Computed values

According to GGA-PBEsol, Ca<sub>6</sub>GaAl(100) (I4/mmm) (13.1 Å film) has a work function of 3.0 eV. At the HISS level, Ba<sub>5</sub>Ga<sub>2</sub>Bi<sub>5</sub>(110) (C2/m) (13.4 Å film) shows a work function of 3.1 eV. According to r²SCAN, a (001) film of TaPt2 (about 10 Å thick, with Ni for the outermost Pt) has a work function of 4.6 eV. At the r²SCAN+SOC level, the (010) surface of HfZrGe2 (Pmc21) (10.7 Å film) shows a work function of 3.8 eV. At the vdW-DF-C09 level, Nb<sub>2</sub>PdAl<sub>3</sub>(10-10) (P6<sub>3</sub>/mmc) (9.0 Å film) shows a work function of 3.9 eV. At the HSE level, Ti<sub>2</sub>Si(10-10) (P-62m) (5.9 Å film) shows a work function of 4.0 eV. According to r²SCAN, a (110) slab of CdO (about 11 Å thick, with Hg for the outermost Cd) has a work function of 5.3 eV. At the GGA-PBEsol level, CaLa<sub>2</sub>Pd(100) (Pnma) (11.1 Å film) shows a work function of 2.8 eV. According to HSE, a (001) slab of PtCu<sub>4</sub> (about 7 Å thick, with Ag for the outermost Cu) has a work function of 4.6 eV. At the HSE level, stannite Cu<sub>2</sub>FeSnS<sub>4</sub>(100) (5.4 Å film) (remark: not the ground state) shows a work function of 5.7 eV. At the r²SCAN level, Rh<sub>8</sub>Ni(001) (I4/mmm) (5.6 Å film) shows a work function of 4.9 eV. At the r²SCAN level, the (110) surface of Ru2NiAl2 (I4mm) (4.2 Å film) shows a work function of 4.8 eV. According to LDA, Rb<sub>2</sub>TaCl<sub>6</sub>(111) (Fm-3m) (11.5 Å film) (remark: doubtful) has a work function of 3.6 eV. According to LDA, the (100) surface of V5GaAl2 (I4/mmm) (5.5 Å film) has a work function of 4.7 eV. At the vdW-DF-cx level, IrRhCo<sub>2</sub>(100) (I-4m2) (3.6 Å film) shows a work function of 4.7 eV. According to MS-B86bl, Ru<sub>2</sub>Co(0001) (P-3m1) (6.3 Å film) has a work function of 5.1 eV. According to vdW-DF2, Ta<sub>2</sub>SnSe<sub>4</sub>(100) (Imm2) (3.4 Å film) has a work function of 4.7 eV. At the r²SCAN+D3(BJ) level, a two-dimensional (2D) nanosheet of Ta<sub>2</sub>CrS<sub>6</sub> (C2/m) (1 layer) shows a work function of 5.3 eV. According to r²SCAN, Ca<sub>3</sub>Ag<sub>2</sub>Ge<sub>4</sub>(010) (C2/m) (6.5 Å film) has a work function of 3.7 eV. According to HSE, the (11-20) surface of ZrNb3N4 (P-6m2) (4.5 Å film) has a work function of 3.8 eV. At the HSEsol level, a two-dimensional (2D) nanosheet of RhSb<sub>3</sub>S<sub>8</sub> (R-3m) (2 layers) shows a work function of 5.3 eV. At the vdW-DF3-opt2 level, the (100) surface of Ga5Ge (Cmmm) (11.7 Å film) shows a work function of 4.4 eV. According to GGA-PBEsol, a (001) slab of Ti<sub>5</sub>Ru<sub>6</sub>As (about 13 Å thick (on the ordered crystal's own axes), with Hf for the outermost Ti) has a work function of 4.4 eV. At the r²SCAN level, a (001) slab of SrNi<sub>4</sub>P<sub>2</sub> (about 9 Å thick (on the ordered crystal's own axes), with Zr for the outermost Sr) shows a work function of 4.5 eV.